Computed values

bare RuAl(110), surface Ru atom (bonded to 6 Al and 4 Ru, and to 2 Cl of the adsorbate; 0.2 Å above the adsorbate-free surface's top heavy atom) beside reacted InCl3 (split into ClIn (on Ru) and 2 × Cl (on Al and Ru)), coverage 1.00 per nm² | r2SCAN ΔSCF on r2SCAN+rVV10 geometries (remark: its lab check passed, but had no case like this; its calibration, in a metal, may not carry over; other products may be lower) | Ru 3d5/2 core-level binding energy relative to E_F (calibrated against one experimental peak): 278.87 eV
pristine Ru(0001), surface Ru atom (bonded to H and 9 Ru; level with the adsorbate-free surface's top heavy atom; one of 2 alike) beside the adsorbed product of the step NH3 → NH2* + H* (NH3 dissociates at a bond to H), surface coverage 0.99 nm⁻² | PBEsol ΔSCF on r2SCAN+rVV10 geometries (remark: the product may have lower forms) | Ru 3d5/2 core-level binding energy relative to E_F (calibrated against one experimental peak): 279.67 eV | XPS chemical shift of Ru 3d5/2 from the substrate component: -0.32 eV